Computed values

GGA-PBEsol run on AuInSb2 (space group P-4m2, #115) finished: lowest q = 0 optical phonon frequency ν_opt (minus sign if imaginary) = 33.87 cm^-1
GFN1-xTB (tight binding) run on Si2Sn (space group Imm2, #44), in the GeSi2 lattice finished: lowest q = 0 optical phonon frequency ν_opt (minus sign if imaginary) = -43.92 cm^-1